DFT results

I_i migration in trinickel aluminide [Pm-3m, #221] (at rest I takes a site of Al and pushes that atom out, at the highest saddle for diffusion in three dimensions, I next to 8 Ni and 4 Al, host Ni displaced off the lattice sites) was studied in DFT-r2SCAN (remark: run without spin, though r2SCAN would give the crystal moments), where its closest I-Ni contact equals 2.38 Å, its closest I-Al contact equals 2.74 Å and its off-center displacement of I from the vacancy at the nearest ideal Ni site equals 0.24 Å.